DFT results

PBE+D4 gives the (11-20) surface of InGaPAs (space group P3m1) (8.1 Å film) an electron affinity of 3.73 eV. DFT-PBE predicts that the (001) surface of Pd3B (space group Pnma) (12.1 Å film) (remark: doubtful: it includes the strain energy of another functional's geometry) has a γ_surf of 1.44 J/m2. DFT-PBE predicts that the trigonal indium gallium phosphide InGaP₂(112̄0) surface (space group P3m1) (film thickness 4.0 Å) has an ionization potential (IP) of 5.66 eV. DFT (LDA) predicts that the neutral oxygen self-interstitial in rhombohedral As₂FeAlO₆ (space group R3m) (supercell size: 40 atoms) has a total magnetic moment per cell of 20 μB and a maximum atom-resolved spin moment of 4.108 μB. MACE-MPA-0 (machine-learned potential) predicts that rhombohedral magnesium cadmium oxide Mg₄CdO₅ (space group R3̄m) has a volume per atom of 10.4 Å3/atom. DFT (LDA) predicts that a two-dimensional (2D) nanosheet of monoclinic hafnium zirconium selenide Hf₂ZrSe₆ (space group C2/m) (1L nanosheet) (remark: doubtful: it includes the strain energy of another functional's geometry) has a cleavage energy Ecl of 0.29 J/m2. DFT-PBE gives the (101̄0) surface plane of hexagonal ScHf₅ intermetallic (space group P6̄2m) (film thickness 4.8 Å) a theoretical energy gap of 0.00 eV. HSE06@PBE predicts that the vacancy-ordered double perovskite Cs₂SnCl₆(111) surface (film thickness 6.2 Å) has a theoretical smallest direct gap of 4.370 eV. In the lab, bulk Cs2SnCl6 (vacancy-ordered double perovskite, Fm-3m) shows a band gap of 3.9 eV. DFT-r2SCAN gives neutral phosphorus on the aluminum site (next to 4 As) in trigonal BAl₃P₂As₂ (space group P3m1) (supercell size: 32 atoms) a mean outward displacement of first-shell atoms from the defect site of 0.043 Å and a maximum change in position of a host atom of 0.057 Å. DFT-r2SCAN gives Te substituting for As in In2AlP2As (space group P3m1) (1 in 4) a cell parameter a of 4.145 Å, a c of 10.23 Å, an average of the 4 shortest interatomic distances from the doping site of 2.839 Å and a relative change in mean atomic volume of 2.606 %. MACE-MPA-0+D3(BJ) (machine-learned potential) predicts that rhombohedral Li₂TaSbO₆ (space group R3̄) has a formation energy per atom of -2.41 eV/atom. PBE0@PBE predicts that the (010) surface of Na2CdSnSe4 (space group C2/m) (8.0 Å film) has a theoretical energy gap of 3.07 eV. RPBE gives a substitutional chlorine impurity at the boron site in tetragonal YB₂C₂ (space group P4/mbm) (substituted fraction x = 1/16) (remark: doubtful: it includes the strain energy of another functional's geometry) a substitution energy of 5.60 eV. DFT-r2SCAN predicts that the neutral gallium vacancy (next to 1 S and 3 Te) in monoclinic Ga₂Te₂S (space group Cc) (40-atom host supercell, chemical potentials taken from the elemental phases) (remark: doubtful: it includes the strain energy of another functional's geometry) has a ΔEf of 2.13 eV. revTPSS predicts that trigonal palladium arsenide Pd₂As (space group P31m) has a DOS near EF (about ±0.4 eV) of 0.518 states/eV per atom. PBE0@PBE predicts that the orthorhombic SnSiO₄(010) surface (space group Cmmm) (film thickness 9.7 Å) has an electron affinity of 4.75 eV.